First-principles data

## triclinic YIn₂Ga₉N₁₂ (P1)
PBE results
volume: 12.9 Å³/atom

## 8H-ZnS (P63mc), Se substituting for S (site 4 of 4), 1 in 24
HSE06@PBE results
calculated widest gap near the Fermi level: 3.057 eV
calculated gap between filled and empty levels: 3.057 eV
experiment: undoped ZnS (8H, P63mc): band gap 3.83 eV

## monoclinic SnSi₃CGe₃ (Pm), As atom occupying a Ge lattice site (As(Ge)) (next to 2 Si and 2 Sn), 16.7% As-doped
PBEsol results
lattice constant a: 6.550 Å
lattice constant b: 3.814 Å
lattice constant c: 6.681 Å
mean distance from the doped site to its 4 nearest neighbours: 2.502 Å
change in volume per atom: 0.402 %

## monoclinic WGeSi (C2/m), Sb atom occupying a Ge lattice site (Sb(Ge)), on 1 of 12 sublattice sites
r2SCAN+SOC results
remark: doubtful: it includes the strain energy of another functional's geometry
substitution energy: 1.56 eV

## orthorhombic Sc₂SnO₅ (Cmcm), (001) slab, film 10.4 angstroms in thickness
rigid-ion Morse (force field) results
surface energy: 1.38 J/m2

## rhombohedral GeSb₂S₂Te₂ (R3m), sheet, number of layers: 2
PBEsol results
remark: doubtful
work function: 6.21 eV

## cubic ordered CdTe₀.₂₅Se₀.₇₅ (Pm3̄m)
PBE results
calculated band gap: 0.00 eV

## trigonal Li₃Al₂GaO₆ (P31m), (101̄0) slab, film 4.6 angstroms in thickness
HSE06@PBE results
electron affinity: 3.45 eV

## trigonal ordered Mg₀.₅Hg₀.₅Se (P3m1), neutral Se vacancy (V(Se)) (next to 3 Hg and 1 Mg), 36-atom cell, chemical potentials of the pure elements
PBEsol results
remark: doubtful: it includes the strain energy of another functional's geometry
formation energy: 1.53 eV

## orthorhombic ordered Mg₀.₅Zn₀.₅ (Pmma)
PBEsol results
volume: 16.6 Å³/atom

## tetragonal ordered Fe₂Sb₀.₅As₀.₅ (P4mm), neutral interstitial As (Asᵢ), supercell size: 24 atoms
PBEsol results
density of states within about 0.4 eV of the Fermi level: 0.943 states/eV per atom
spin polarisation near the Fermi level: -21.26 %
net spin moment of the cell: 23.58 μB
largest spin moment on one atom: 2.489 μB

## cubic TeS₃ (Im3̄m)
RPBE results
remark: doubtful
mean Fermi velocity: 11.02 10⁵ m/s

## hexagonal HfNb₃N₄ (P6̄m2), neutral N vacancy (V(N)) (next to 6 Nb), supercell size: 32 atoms
PBEsol results
density of states within about 0.4 eV of the Fermi level: 0.351 states/eV per atom

## alpha-tungsten carbide
PBE results
density of states within about 0.2 eV of the Fermi level: 0.146 states/eV per atom

## rhombohedral ordered Sc₀.₅In₀.₅N (R3̄m), (101̄0) slab, film 3.8 angstroms in thickness
PBE results
mean distance to the nearest neighbour: 2.138 Å
distance between the film's outermost nuclei: 2.450 Å
shortest distance between two atoms: 2.061 Å

## orthorhombic ordered RhGe₀.₅Si₀.₅ (Pmn2₁)
PBE results
lowest optical phonon at the zone centre (negative if imaginary): 96.50 cm⁻¹

## monoclinic KAgO₂ (P2₁/c)
PBEsol results
bulk modulus: 63 GPa

## trigonal Ga₂NP (P3m1), neutral P vacancy (V(P)) (site 1 of 2), 32-atom cell, chemical potentials of the pure elements
LDA results
remark: doubtful: it includes the strain energy of another functional's geometry
formation energy: 1.60 eV

## SnSiO4 (P-421m), (100) surface, 8.9 Å film
HSE06@PBE results
ionization potential: 8.99 eV

## trigonal CdZn₂Se₃ (P3m1), Bi atom occupying a Se lattice site (Bi(Se)) (next to 3 Cd and 1 Zn), on 1 of 12 sublattice sites
PET-OMat-S (machine-learned potential) results
substitution energy: 2.62 eV

## rhombohedral Al₄BiAs₂Sb (R3m), (112̄0) slab, film 4.3 angstroms in thickness
PBE results
ionization potential: 5.21 eV

## orthorhombic ZrSnS₄ (Imma), (110) slab, film 7.6 angstroms in thickness
LDA results
electron affinity: 5.45 eV

## rhombohedral graphite (carbon)
LDA results
remark: doubtful: the k-points may have missed a band edge, or a crossing of bands
calculated gap between filled and empty levels: 0.112 eV

## AlInGa2S6 (R3)
HSEsol results
calculated band gap: 1.86 eV